Calculated properties

Sr2Ni2In [No. 71] / DFT (r2SCAN) / Drude plasma frequency 3.47 eV / rms band velocity at the Fermi level 3.95 ×10⁵ m/s / ρ0 × λ 18.0 ×10⁻¹⁶ Ω m² / lowest Drude plasma frequency 2.01 eV / maximum plasma frequency 4.28 eV / ρλ along the most favorable axis 13.5 ×10⁻¹⁶ Ω m²
K2Mg3O4 [No. 15] / r2SCAN shifted to the HSE06 gap / refractive index extrapolated to infinite wavelength 1.63 / clamped-ion dielectric permittivity ε(∞) 2.66 / real part of the complex refractive index at 589 nm 1.66 / long-wavelength Δn 0.006 / 589 nm birefringence 0.006 / Abbe number Vd 38
MoRh2Pd [No. 59] / DFT (r2SCAN) / number of electrons in occupied 4d states per Mo atom 5.0 / occupied Mo 4d band center relative to the Fermi level -3.12 eV / number of electrons in occupied 4d states per Rh atom 8.2 / occupied Rh 4d band center relative to the Fermi level -3.06 eV / number of electrons in occupied 4d states per Pd atom 9.1 / occupied Pd 4d band center relative to the Fermi level -3.83 eV
Sc3ZnC [No. 167] / DFT (r2SCAN) / magnetic moment 0.00 μ_B/atom
MgPd7Sb2 [No. 139] / DFT (r2SCAN) / interband imaginary permittivity ε″ at 3 eV 11 / interband imaginary permittivity ε″ at 5 eV 5.3
La4PdO7 [No. 12] / r2SCAN shifted to the HSE06 gap / refractive index extrapolated to infinite wavelength 2.16 / clamped-ion dielectric permittivity ε(∞) 4.65 / real part of the complex refractive index at 589 nm 2.23 / long-wavelength Δn 0.179 / 589 nm birefringence 0.234 / direct-transition absorption onset at α = 1 × 10⁴ cm⁻¹ 2.57 eV
V2S [No. 129] / r2SCAN+rVV10 / interband imaginary permittivity ε″ at 3 eV 17 / interband imaginary permittivity ε″ at 5 eV 8.1
Ag2SbCl8 [No. 12] / r2SCAN+rVV10 / number of electrons in occupied 4d states per Ag atom 9.7 / occupied Ag 4d band center relative to the Fermi level -2.83 eV / number of electrons in occupied 5s states per Sb atom 1.3 / occupied Sb 5s band center relative to the Fermi level -11.22 eV / number of electrons in occupied 5p states per Sb atom 2.1 / number of electrons in occupied 3p states per Cl atom 5.4
ScHfPt4Al2 [P-6m2] / DFT (r2SCAN) / unsigned quadrupole coupling constant (QCC) of Hf 1211 MHz / highest Hf NQR frequency 259 MHz / zz component of the Al electric-field-gradient tensor in its principal axis system 3.75 ×10²¹ V/m² / electric field gradient asymmetry η at the aluminum nucleus 0.00 / unsigned quadrupole coupling constant (QCC) of Al 13.3 MHz / highest Al NQR frequency 3.98 MHz
Sc3MgPt2 [No. 123] / DFT (r2SCAN) / dNN(Sc–Pt) 2.82 Å / dNN(Sc–Mg) 3.08 Å
Cs2Ag2UTe4 [No. 12] / r2SCAN+rVV10 / E_above_hull 0.0 meV per atom / E_coh 3.59 eV atom⁻¹ / theoretical density 6.47 g/cm³
NaBi(CO3)2 [No. 15] / DFT (r2SCAN) / effective electron mass at 24° to the ab-plane normal 1.6 mₑ / electron m* (∥ b) 2.9 mₑ / electron m* at 5° relative to [10−1] 7.8 mₑ